Calculated properties

With TASK, we obtain for Ga2Si2O7 in C2/m (-3.6% uniaxial strain along [001], other dimensions held) a directional harmonic mean hole mass ⟨1/mh*⟩⁻¹ of 1.646 m_0.

With r2SCAN+rVV10, we obtain for C6H10S2 in P21/c (-0.75% biaxial strain in the (001) plane) a directional harmonic mean hole mass ⟨1/mh*⟩⁻¹ of 1.370 m_0.

With r2SCAN, we obtain for La2Zr2O7 in Fd-3m (+2% biaxial strain in the (001) plane, other dimensions held) a directional harmonic mean hole mass ⟨1/mh*⟩⁻¹ of 0.840 m_0, a strain-induced change in total energy of 13.62 meV atom⁻¹ and a ⟨σ∥⟩ (tension positive) of 7.268 GPa.

With EV93, we obtain for AuVO3 in R-3 a directional harmonic mean hole mass ⟨1/mh*⟩⁻¹ of 1.653 m_0 and a median photon energy hν for optical transitions of 3.206 eV.

Calculations on KCdCrBr6 in P312 with PBEsol (remark: doubtful) yield a directional harmonic mean hole mass ⟨1/mh*⟩⁻¹ of 3.649 m_0.

With optB88-vdW, we obtain for Ag4Ga4S6TeSe in P1 a directional harmonic mean hole mass ⟨1/mh*⟩⁻¹ of 0.353 m_0.

Calculations on ordered SrTe0.25Se0.75 in P4/mmm with r2SCAN yield a directional harmonic mean hole mass ⟨1/mh*⟩⁻¹ of 0.426 m_0.

Calculations on FePb2C6N6 in P-3 with r2SCAN (remark: doubtful) yield a directional harmonic mean hole mass ⟨1/mh*⟩⁻¹ of 1.879 m_0.

With r2SCAN+D3(BJ), we obtain for ScHI2 in R3m a directional harmonic mean hole mass ⟨1/mh*⟩⁻¹ of 1.172 m_0, a G_VRH of 16.32 GPa, a modulus of elasticity (Hill average) of 41.20 GPa, a second-order elastic constant C11 of 91.13 GPa and a second-order elastic constant C12 of 31.84 GPa.

Calculations on Sr2MgH6 in P-3m1 (+2% uniaxial strain along [11-20], other dimensions held) with PBEsol yield a directional harmonic mean hole mass ⟨1/mh*⟩⁻¹ of 0.461 m_0, a strain-induced change in total energy of 1.274 meV atom⁻¹ and a σ (uniaxial, tension positive) of 1.899 GPa.

Calculations on Mg2CdZn2Se5 in I-4m2 with WC yield a directional harmonic mean hole mass ⟨1/mh*⟩⁻¹ of 0.697 m_0, a G_VRH of 17.11 GPa, a modulus of elasticity (Hill average) of 46.72 GPa, a second-order elastic constant C11 of 88.98 GPa and a second-order elastic constant C12 of 35.25 GPa.

With r2SCAN, we obtain for CaZnOTe in P63mc a directional harmonic mean hole mass ⟨1/mh*⟩⁻¹ of 0.330 m_0.

Calculations on MgSn4Se5 in I4/m with PBEsol (remark: doubtful: the gap is so narrow that the bands may be inverted) yield a directional harmonic mean hole mass ⟨1/mh*⟩⁻¹ of 0.130 m_0.

Calculations on MgSnN2 in R-3m with PBEsol yield a directional harmonic mean hole mass ⟨1/mh*⟩⁻¹ of 0.953 m_0, a G_VRH of 123.1 GPa, a modulus of elasticity (Hill average) of 296.9 GPa, a second-order elastic constant C11 of 385.6 GPa and a second-order elastic constant C12 of 92.46 GPa.

Calculations on C2H6Zn in P21/c (at 0.5 GPa) with LDA (remark: doubtful) yield a directional harmonic mean hole mass ⟨1/mh*⟩⁻¹ of 1.826 m_0.

With PBEsol, we obtain for BeHgZn2S3Se in Cm a directional harmonic mean hole mass ⟨1/mh*⟩⁻¹ of 0.359 m_0, a G_VRH of 27.46 GPa, a modulus of elasticity (Hill average) of 72.84 GPa, a ν (Hill average) of 0.326 and a polycrystalline P-wave velocity of 4.465 km s⁻¹.